Crystal & Symmetry & System & Method & Remark & Result \\
\hline
AgCo$_{2}$Ru & #156 & - & PET-OMat-S (machine-learned potential) & - & atomic volume 13.4 Å3/atom \\
Zn$_{2}$Hg$_{2}$BeTe$_{5}$ & #160 & - & PBE0-1/3 & - & computed energy gap 2.32 eV \\
LuCaNaH$_{6}$ & #174 & -1.5% (0001) biaxial strain & DFT-PBEsol & - & low-frequency dielectric constant 11.0 \\
ZnHg$_{2}$Be$_{3}$S$_{6}$ & #156 & - & PET-OMat-S (machine-learned potential) & - & atomic volume 19.1 Å3/atom \\
CdTlIr$_{4}$Sr$_{4}$Si$_{2}$ & #107 & - & DFT-r2SCAN & - & lowest Γ-point phonon frequency excluding acoustic modes (imaginary reported as negative) 52.09 cm^-1 \\
SrSi & #166 & in the unit cell of SrAl & optB88-vdW & - & density of states N(E) averaged over approximately E$_{F}$ ± 0.2 eV 0.672 states/eV per atom; mean magnitude of the group velocity on the Fermi surface 5.043 10⁵ m/s \\
Cu$_{2}$Sr & #227 & - & DFT (LDA) & - & lowest Γ-point phonon frequency excluding acoustic modes (imaginary reported as negative) -79.63 cm^-1 \\
F & C2/m & at 4.5 GPa & HSE06+D3 & - & computed energy gap 5.61 eV \\
Sn$_{2}$AuInCu$_{2}$ & #115 & - & r²SCAN+rVV10 & - & computed energy gap 0.00 eV \\
HfTlLiF$_{6}$ & #149 & - & DFT-PBEsol & without LO-TO splitting & highest-frequency Γ mode without LO–TO splitting 576 cm^-1 \\
GaIn$_{3}$N$_{2}$As$_{2}$ & #8 & +0.5% (010) biaxial strain & revM11 & - & computed direct band gap 4.131 eV \\
TiSiC2 & P63mc & - & PET-OMAD-S (machine-learned potential) & - & stiffness matrix element C44 53.00 GPa; ν$_{VRH}$ 0.313; longitudinal wave velocity of the polycrystalline aggregate 8.928 km/s; transverse elastic wave velocity in the polycrystal 4.656 km/s; Debye temperature from elastic constants 684.4 K \\
ZnVCaF$_{6}$ & #149 & in the unit cell of SrVZnF$_{6}$ & TASK & - & maximum local spin moment 2.804 μB \\
Pd$_{2}$ZrO$_{6}$ & #162 & +1% strain applied along the [1$\bar{1}$00] axis & DFT (LDA) & - & computed direct band gap 1.117 eV \\
ZnTiHf & #129 & - & optB88-vdW & doubtful: it includes the strain energy of another functional's geometry & formation energy -0.16 eV atom⁻¹ \\
InGaY4Sb6 & Cm & - & HISS & - & atomic volume 34.8 Å3/atom \\
ordered ScSb$_{0.5}$As$_{0.5}$ & #123 & - & DFT-PBEsol & - & longitudinal wave velocity of the polycrystalline aggregate 5.121 km/s; transverse elastic wave velocity in the polycrystal 2.906 km/s; Debye temperature from elastic constants 341.9 K \\
Mg4HgS5 & R3m & - & PET-MAD-S 1.6 (machine-learned potential) & - & stiffness matrix element C44 17.07 GPa; ν$_{VRH}$ 0.351; longitudinal wave velocity of the polycrystalline aggregate 5.039 km/s; transverse elastic wave velocity in the polycrystal 2.415 km/s; Debye temperature from elastic constants 282.7 K \\
ZrHf$_{2}$SSe$_{5}$ & #156 & - & rVV10 & - & harmonic mean of the directional hole effective masses 0.263 m_e; polycrystalline shear modulus in the Voigt-Reuss-Hill approximation 23.25 GPa; modulus of elasticity (Hill average) 57.50 GPa; stiffness matrix element C11 114.2 GPa; stiffness matrix element C12 24.45 GPa \\
NiPbO3 & R3c & - & DFT-PBEsol & doubtful: the cells may be in different spin or electronic states, so their differences needn't come from the stated change; without LO-TO splitting & highest-frequency Γ mode without LO–TO splitting 515 cm^-1 \\
Hf$_{2}$ScN$_{3}$ & #164 & - & DFT-PBEsol & - & atomic volume 11.3 Å3/atom \\
CaO2 & C2/c & +3% uniaxial strain along [010] & PET-MAD-S 1.6 (machine-learned potential) & - & atomic volume 12.5 Å3/atom \\
SnMg$_{2}$SiAs$_{4}$ & #82 & - & DFT-HSE06 & - & Debye temperature from elastic constants 300.4 K \\
GaPbTlCl$_{6}$ & #143 & - & DFT-PBEsol & - & electron band mass 0.80 m_e \\